baddeleyite-type HfO2, Mo(i), total magnetization (μB): 1 for q = +3, 2 for q = +2, metastable minimum for q = +2 by DD-r2SCAN (remark: a lower electronic state was found; from an extrapolated curve; such barriers missed their lab check, and real ones can be far lower) → classical barrier to electron trapping by the defect in charge state +3, from configuration-coordinate curves 1.32 eV
wurtzite ZnO (#186), N(O), N↑ − N↓ equivalent to 1 μB at q = 0 and 0 μB at q = -1 by DD-r2SCAN (remark: this level is far from its measurements; such barriers missed their lab check, and real ones can be far lower) → classical barrier to electron trapping by the defect in charge state 0, from configuration-coordinate curves 0.07 eV, Eb (Marcus), electron capture, q = 0 0.11 eV, Marcus barrier height for hole trapping at the defect with charge -1 0.39 eV
wurtzite GaN (#186), (Ge(Ga) + H(i)) complex, total magnetization (μB): 0 for q = +2, 1 for q = +1, metastable minimum for q = +2 by HSE06 hybrid DFT (remark: one charge is never the lowest (negative U); the pair isn't bound at some charges; such barriers missed their lab check, and real ones can be far lower) → classical activation energy for hole capture at charge +1, from the CC diagram 0.45 eV
InGaZnO4 (#10), (Sn(Ga) + V(O)) complex, cations ordered, O site, first shell of 1 Ga + 3 In with mean distance 2.15 Å, m_tot = 0 μB at q = +3 and 1 μB at q = +2, metastable (not lowest-energy) state at q = +2 by HISS (remark: one charge is never the lowest (negative U); the pair isn't bound at some charges; from an extrapolated curve; such barriers missed their lab check, and real ones can be far lower) → classical barrier to electron trapping by the defect in charge state +3, from configuration-coordinate curves 0.04 eV, Eb (Marcus), electron capture, q = +3 0.01 eV, Marcus barrier height for hole trapping at the defect with charge +2 0.09 eV
diamond cubic Si (Fd-3m), Ga on Si's site next to interstitial C, net spin 0 μB at charge +1 and 1 μB at charge 0, in a metastable form at charge 0 by DD-r2SCAN (remark: it has rearranged away from the named sites; one vibration describes it poorly; from an extrapolated curve; such barriers missed their lab check, and real ones can be far lower) → classical barrier to electron trapping by the defect in charge state +1, from configuration-coordinate curves 0.01 eV, Eb (Marcus), electron capture, q = +1 0.01 eV
monoclinic ZrO2 (P21/c), Te on O's site, on the O site with 3 Zr neighbours at a mean 2.09 Å, net spin 1 μB at charge +1 and 0 μB at charge 0 by HISS (remark: it has rearranged away from the named sites; one charge is never the lowest (negative U); such barriers missed their lab check, and real ones can be far lower) → classical barrier to electron trapping by the defect in charge state +1, from configuration-coordinate curves 0.61 eV, Eb (Marcus), electron capture, q = +1 0.78 eV
diamond-cubic Ge (Fd-3m), Y on Ge's site, net spin 0 μB at charge +1 and 1 μB at charge 0 by HSE06 hybrid DFT (remark: it has rearranged away from the named sites; one charge is never the lowest (negative U); from an extrapolated curve; such barriers missed their lab check, and real ones can be far lower) → classical barrier to electron trapping by the defect in charge state +1, from configuration-coordinate curves 2.50 eV, classical activation energy for hole capture at charge 0, from the CC diagram 0.00 eV
beta-Si3N4, Ge(Si), N↑ − N↓ equivalent to 1 μB at q = -1 and 0 μB at q = -2 by HISS (remark: one charge is never the lowest (negative U); it has rearranged away from the named sites; one vibration describes it poorly; such barriers missed their lab check, and real ones can be far lower) → classical barrier to electron trapping by the defect in charge state -1, from configuration-coordinate curves 0.59 eV, Eb (Marcus), electron capture, q = -1 0.00 eV, Marcus barrier height for hole trapping at the defect with charge -2 0.44 eV
β-Ga2O3 (C2/m), Fe on Ga's site, on the Ga site with 6 O neighbours at a mean 2.00 Å, net spin 5 μB at charge 0 and 4 μB at charge -1 by r2SCAN meta-GGA (remark: one charge would lose its carrier to a band; the host also self-traps holes; this level is far from its measurements; such barriers missed their lab check, and real ones can be far lower) → classical activation energy for hole capture at charge -1, from the CC diagram 1.60 eV
low quartz (SiO2), P(O), N↑ − N↓ equivalent to 0 μB at q = +5 and 1 μB at q = +4 by DD-r2SCAN (remark: it has rearranged away from the named sites; an unsure charge correction; one vibration describes it poorly; such barriers missed their lab check, and real ones can be far lower) → classical activation energy for hole capture at charge +4, from the CC diagram 0.27 eV, Marcus barrier height for hole trapping at the defect with charge +4 0.00 eV
4H-SiC (#186), (Ga(Si) + V(C)) complex, on the hexagonal site of Si and the quasi-cubic site of C, magnetic moment 1 μB at charge 0 and 0 μB at charge -1, metastable configuration at charge 0 by r2SCAN meta-GGA (remark: a lower electronic state was found; from an extrapolated curve; such barriers missed their lab check, and real ones can be far lower) → classical activation energy for hole capture at charge -1, from the CC diagram 1.49 eV
alpha-Al2O3 (#167), Rh(Al), N↑ − N↓ equivalent to 2 μB at q = +2 and 1 μB at q = +1 by HSE06 hybrid DFT (remark: such barriers missed their lab check, and real ones can be far lower) → classical activation energy for hole capture at charge +1, from the CC diagram 0.08 eV, Marcus barrier height for hole trapping at the defect with charge +1 0.08 eV